Calculated properties

Q: What does r2SCAN+rVV10 give for Se4 Sn1 Ti1 in P2/c (remark: doubtful: it includes the strain energy of another functional's geometry)?
A: The E_form is -0.82 eV/atom.

Q: What does DFT (r2SCAN) give for CsRbSrSn2S4 in Cm?
A: The E_form is -1.27 eV/atom.

Q: What does AM05 give for Pt2 Ta5 Ti1 in P-4m2?
A: The E_form is -0.49 eV/atom.

Task: estimate the PET-MAD-S 1.6 (machine-learned potential) result for Be1 Hg4 Te5 in Cm.
Answer: E_form -0.25 eV/atom

Task: estimate the DFT (LDA) result for Ag1 Hf1 Zr2 in P4/mmm (remark: doubtful: it includes the strain energy of another functional's geometry).
Answer: E_form -0.08 eV/atom

Q: What does DFT (PBEsol) give for Co5 Ir1 Ti4 V2 in Cm?
A: The E_form is -0.36 eV/atom.

Q: What does DFT (PBEsol) give for Au1 Zn2 Zr1 in Fm-3m?
A: The E_form is -0.34 eV/atom.

Q: What does DFT (PBEsol) give for Ca4 Mg3 in R-3?
A: The E_form is -0.06 eV/atom.

Task: estimate the rev-vdW-DF2 result for Ga2 In6 S2 Se5 Te1 in Cm.
Answer: E_form -0.48 eV/atom

Q: What does DFT (r2SCAN) give for Co10Ni3Pt3 in Imm2?
A: The E_form is -0.06 eV/atom.

Task: estimate the SCAN+rVV10 result for Mg2 Pb3 S1 Se3 Te1 in Imm2 (remark: doubtful: it includes the strain energy of another functional's geometry).
Answer: E_form -0.79 eV/atom

Task: estimate the DFT (PBEsol) result for ordered Si3.5Ge2.5C in C2.
Answer: E_form 0.09 eV/atom